Calculated properties

DFT (LDA) predicts that hexagonal GeO2 (remark: doubtful) has a hole mass (harmonic mean over directions) of 4.543 m_e.
DFT-PBEsol gives Pb3Zn2S3Se2 (space group R3m) a hole mass (harmonic mean over directions) of 0.649 m_e.
DFT-r2SCAN predicts that Pb2ScNbO6 (space group P4/mmm) (constrained to the Ba2ScNbO6 lattice) (remark: doubtful) has a hole mass (harmonic mean over directions) of 0.526 m_e.
GLLB-SC predicts that HfZrO4 (space group P-4m2) (remark: doubtful) has a hole mass (harmonic mean over directions) of 2.323 m_e.
DFT-PBE gives Pb3HfTi2O9 (space group P4/mmm) (remark: doubtful) a hole mass (harmonic mean over directions) of 0.451 m_e.
DFT-PBEsol gives CsKPb2Br6 (space group P4/mmm) a hole mass (harmonic mean over directions) of 0.138 m_e.
DFT (LDA) gives CdInAlO4 (space group Imma) (remark: doubtful) a hole mass (harmonic mean over directions) of 1.388 m_e.
DFT-PBEsol gives InGa2Al2N5 (space group Cm) (remark: doubtful) a hole mass (harmonic mean over directions) of 0.961 m_e.
DFT-r2SCAN predicts that InGa2AlO6 (space group R3) (remark: doubtful) has a hole mass (harmonic mean over directions) of 1.613 m_e.
DFT-PBE predicts that MgCdSnGeO6 (space group R3) has a hole mass (harmonic mean over directions) of 2.083 m_e.
DFT-r2SCAN predicts that CaZn3O4 (space group I-42m) (uniaxial strain ∥ [100]: -0.5%) has a hole mass (harmonic mean over directions) of 1.161 m_e.
DFT-PBE gives AuInO3 (space group C2/c) (-2% biaxial strain in the (010) plane) (remark: doubtful) a hole mass (harmonic mean over directions) of 1.737 m_e.
DFT-PBEsol gives KLaHf2O6 (space group Fm-3m) (constrained to the KLaTi2O6 lattice) a hole mass (harmonic mean over directions) of 1.126 m_e.
DFT-PBE gives Pb2SnTiO6 (space group P4mm) (+2.4% axial strain along [110] at fixed cross-section) a hole mass (harmonic mean over directions) of 0.655 m_e, an energy relative to the unstrained cell of 4.592 meV/atom and a uniaxial stress, positive in tension of 4.654 GPa.
DFT-PBEsol predicts that LaScGa2O6 (space group P4/mmm) (remark: doubtful) has a hole mass (harmonic mean over directions) of 1.165 m_e.
DFT-PBEsol predicts that Ge3Hf3N8 (space group P-6) (biaxially strained by -3% in the (0001) plane, cell otherwise fixed) has a hole mass (harmonic mean over directions) of 1.236 m_e.
DFT-PBE predicts that Zn4HfSiO8 (space group I-4) (remark: doubtful) has a hole mass (harmonic mean over directions) of 3.499 m_e.
DFT-PBE predicts that YTaO4 (space group P-4m2) has a hole mass (harmonic mean over directions) of 1.421 m_e.
DFT-r2SCAN gives MgZnIn4O8 (space group F-43m) (remark: doubtful) a hole mass (harmonic mean over directions) of 1.716 m_e.
GLLB-SC predicts that Ga3Al3P2As4 (space group P3m1) ([1-100], [0001] shear strain component = +2.25%) has a hole mass (harmonic mean over directions) of 0.241 m_e.
DFT (LDA) predicts that thortveitite-type Sc2Si2O7 (biaxially strained by +3% in the (001) plane, cell otherwise fixed) has a hole mass (harmonic mean over directions) of 2.031 m_e.
DFT (LDA) predicts that TeBr2 (space group P42/mnm) (at 1 GPa) has a hole mass (harmonic mean over directions) of 0.437 m_e.
mBJ gives Ru2Ge3 (space group P-4c2) (+0.75% biaxial strain in the (001) plane) (remark: doubtful: the gap is so narrow that the bands may be inverted) a hole mass (harmonic mean over directions) of 0.271 m_e.
DFT-PBE gives MgLa2TiO6 (space group P21/c) (at 3 GPa) a hole mass (harmonic mean over directions) of 1.173 m_e.
DFT-PBE predicts that YSc2GaN4 (space group Cm) (at 4 GPa) has a hole mass (harmonic mean over directions) of 0.520 m_e.
PBE+D3(BJ) predicts that Sn2SSe3 (space group C2/m) (ε_biax = -2% in the (100) plane) (remark: doubtful) has a hole mass (harmonic mean over directions) of 0.454 m_e.
DFT-PBEsol predicts that NaLiTa2O6 (space group R32) has a hole mass (harmonic mean over directions) of 2.352 m_e.
DFT-PBEsol predicts that Nb2S5 (space group Pmmn) (remark: doubtful) has a hole mass (harmonic mean over directions) of 2.225 m_e.
rVV10 predicts that ScGe2SbTe5 (space group P3m1) has a hole mass (harmonic mean over directions) of 0.160 m_e, a shear modulus (Hill average) of 21.43 GPa, a Young's modulus (Hill average) of 54.81 GPa, an elastic constant C11 of 76.91 GPa and an elastic constant C12 of 22.66 GPa.
r2SCAN+rVV10 predicts that Sc2GeSiO7 (space group Cm) (ε_biax = -0.8% in the (001) plane) (remark: doubtful) has a hole mass (harmonic mean over directions) of 3.122 m_e.
DFT-PBE predicts that SrPbF4 (space group R-3m) (ε_biax = +1% in the (0001) plane) (remark: doubtful) has a hole mass (harmonic mean over directions) of 5.744 m_e.
DFT-PBEsol predicts that TiSiO4 (space group I41md) has a hole mass (harmonic mean over directions) of 1.539 m_e.